compound, system, method, remark, minimum Ti–Al separation [Å], "grain boundary expansion relative to the clean boundary, measured along the boundary normal [Å]"
Ti at the Σ5 (310)[001] symmetric tilt grain boundary in fcc Al, "substituting for Al, 0.99 solute atoms per nm²", r2SCAN, the solute's site lies off the boundary plane, 2.73, 0.01